Simulation summary

With r²SCAN, we obtain for an O atom (bonded to 1 Ga and 3 Zn; 3.24 Å from the defect) at an O vacancy holding one H (charge -1; as H on metal; the missing O was bonded to 3 In; nearest metals In at 2.1 Å, In at 2.6 Å, In at 2.6 Å, Ga at 2.6 Å and Ga at 3.1 Å) in a-InGaZnO (In:Ga:Zn = 2:1:3) (remark: such values missed their lab check; a learned potential made the glass; the structure isn't a minimum in HSE06; it may ionize in a larger cell; metals trap two of the electrons, and in HSE06 such forms are almost never as stable as charge +1) an oxygen-17 quadrupolar coupling C_Q of -1.29 MHz and a quadrupole asymmetry parameter η of 0.86.

Calculations on gaseous TaO2 (name: tantalum dioxide) with G0W0@ωB97X-D3(BJ)//ωB97X-D3(BJ) (remark: not checked against measurements) yield an electron binding energy of occupied level 7, numbered downward from the highest with degenerate levels taken together of 13.2 eV and an electron binding energy of occupied level 8, numbered downward from the highest with degenerate levels taken together of 27.3 eV.

Calculations on NiAl in Pm3̄m, cubic ((001)[100] shear loading, all other σij = 0) with r²SCAN yield a lowest vibrational frequency of a small supercell strained 14% in shear (rigid translations removed, imaginary shown as negative) of 2.10 THz and a lowest vibrational frequency of a small supercell strained 17.5% in shear (rigid translations removed, imaginary shown as negative) of 1.06 THz.

With r²SCAN, we obtain for GaAs (space group F-43m) doped with 3.4×10²⁰ cm⁻³ Hf occupying 1.56% of the Ga sublattice (periodic dopant array, charge state q = 0, cell fixed to the undoped r2SCAN lattice, local symmetry -43m) (remark: not checked against measurements) an interatomic distance from Hf averaged over its first nearest neighbors (1NN) of 2.564 Å, a Hf offset from the regular lattice position of 0.00 Å, a total spin moment per impurity of 0.87 μB and an average first-nearest-neighbor (1NN) distance at the host site prior to substitution of 2.454 Å.